Calculations on HfK2O3 in Cmcm with r2SCAN meta-GGA yield a bulk modulus of 54 GPa.
Calculations on B2 CoGa in Pm-3m with r2SCAN meta-GGA yield a bulk modulus of 186 GPa.
Calculations on AlW2B2 in Cmmm with r2SCAN meta-GGA yield a bulk modulus of 274 GPa.
Calculations on Mn5O8 in C2/m with r2SCAN+U yield a bulk modulus of 157 GPa.
With r2SCAN meta-GGA, we obtain for LuV30C30H in R-3 a bulk modulus of 293 GPa.
Calculations on LaLi3N2 in P-3m1 with r2SCAN meta-GGA yield a bulk modulus of 100 GPa.
Calculations on TaCu6Ga4Al2 in Immm with r2SCAN meta-GGA yield a bulk modulus of 142 GPa.
With r2SCAN+rVV10, we obtain for Sr2La2As3 in R-3m a bulk modulus of 29 GPa.
With r2SCAN+rVV10, we obtain for InAlI4 in P21/m a bulk modulus of 11 GPa.
Calculations on ZnAlPS in Pmc21 with r2SCAN meta-GGA yield a bulk modulus of 82 GPa.
Calculations on Sn4TeSe3 in P2_13 with r2SCAN+rVV10 yield a bulk modulus of 24 GPa.
With r2SCAN+rVV10, we obtain for Ga6Rb3Ge7As4 in F-43m a bulk modulus of 52 GPa.